Computed values

r²SCAN+U gives ordered K0.5Na0.5NiO2 (space group P21/c) a modulus of elasticity in shear of 72 GPa and an elastic modulus (E) of 181 GPa.